DFT results

Within r²SCAN, CuAuS4 (copper gold sulfide) in P2/c is found to have an rms vibrational amplitude of copper along a single axis at T = 298 K of 0.115 Å, an rms vibrational amplitude of gold along a single axis at T = 298 K of 0.086 Å and an rms vibrational amplitude of sulfur along a single axis at T = 298 K of 0.095 Å.
CuInGa4Se8 (copper indium gallium selenide) in P-42m was studied in r2SCAN+rVV10 and r2SCAN, where its effective LO phonon energy ħω_LO equals 27 meV.
Within r2SCAN+rVV10, PdSe2Br6 in P-1 (remark: without LO-TO splitting) is found to have a highest phonon wavenumber at q = 0 (without LO–TO splitting) of 278 cm⁻¹.
Holes in NaInCr2O8·2H2O in C2/m was studied in HSE06+SOC, where its Seebeck coefficient S at room temperature and doping concentration 1e+18 cm⁻³ equals 691 μV/K, its Seebeck coefficient S at room temperature and doping concentration 1e+19 cm⁻³ equals 493 μV/K, its Seebeck coefficient S at room temperature and doping concentration 1e+20 cm⁻³ equals 301 μV/K and its Seebeck coefficient S at room temperature and doping concentration 1e+21 cm⁻³ equals 134 μV/K.